Calculated properties

With r2SCAN+rVV10, we obtain for a substrate-free cubic CeO2 film (Fm-3m fluorite phase, (110) orientation, 12 cation layers) (bare surfaces) (remark: not checked against measurements) an in-plane surface stress τ in the direction of the 5.43 Å cell vector (positive in tension) of -0.64 N/m, an in-plane surface stress normal to the 5.43 Å lattice vector (positive = tensile) of 3.47 N/m and a magnitude of the surface stress fxy (x along the 5.43 Å cell edge) of 0.01 N/m.